isolated Cu adatom on Cu(100) with in-surface Sn at a concentration of 1/4 ML by transition-state theory on RPBE with r2SCAN+rVV10's prefactor (remark: not checked against measurements; the adatom is partly embedded, or the surface buckles under it; the added element's arrangement is assumed) → rate per path of hopping in the easiest direction (25 °C) 490000 s⁻¹, rate per path of hopping in the easiest direction (100 °C) 1.3e+07 s⁻¹, rate per path of hopping in the easiest direction (250 °C) 5.6e+08 s⁻¹, rate per path of hopping in the easiest direction (400 °C) 4.4e+09 s⁻¹